HSE06@PBE predicts that a 2D sheet of Bi1 Ge2 Sb3 Te8 (Pm) (1 layer) (remark: doubtful) has a CBM depth below vacuum of 4.0 eV.
PBE0@PBE gives Al2 Cd1 S4 (I-4) a calculated largest Eg near the Fermi energy of 4.867 eV and a calculated E_LUMO − E_HOMO of 4.867 eV. As measured, Al2 Cd1 S4 (I-4) has a band gap of 4.2 eV (tetragonal, approximate).
PBE+D3 predicts that the As1 B1 Ga1 Sb1(11-20) surface (R3m) (7.7 Å film) (remark: doubtful: it includes the strain energy of another functional's geometry) has a specific surface energy of 0.9 J/m^2.
DFT-LDA predicts that a 2D sheet of Ga3 S1 Se1 Te1 (remark: doubtful: it includes the strain energy of another functional's geometry) has a mixing enthalpy ΔH_mix with respect to Ga₃TeSe₂ and Ga₃TeS₂ in the same 2D structure of 0.599 meV atom⁻¹.
r²SCAN gives the Al1 N3 Sc2(001) surface (C2/m) (11.8 Å film) a CBM depth below vacuum of 2.5 eV.
GGA-PBEsol predicts that Cu4 Na1 O3 S1 (P3m1) has an atomic volume of 12 Å³ per atom.
rev-vdW-DF2 gives a sheet of TiOBr (Pmmn) (2 layers) a workfunction of 5.1 eV.
GGA-PBE gives C_N (site 2 of 2) in delta3-MoN (1 in 16) an a-axis length of 5.752 Å, a cell length c of 5.663 Å, a ⟨d⟩ from the doped site to its 6 NNs of 2.166 Å and a change in cell volume per atom of 0.178 %.